When an O atom (neighbours Ga at 1.77 Å (which has 4 O), Zn at 2.03 Å (4 O), In at 2.14 Å (5 O)) in amorphous InGaZnO4 of low density (4.75 g/cm³) (defect-free, quenched sample 3, 1 eV broadening, energy scale calibrated to ZnO's measured peak) is calculated with r²SCAN with a full core hole (remark: not checked against measurements; a learned potential made the glass), the peak cross-section of the O K-edge absorption (1st of 3 peaks) is 0.87 Mb, the peak cross-section of the O K-edge absorption (2nd of 3 peaks) is 1.12 Mb and the peak cross-section of the O K-edge absorption (3rd of 3 peaks) is 0.46 Mb.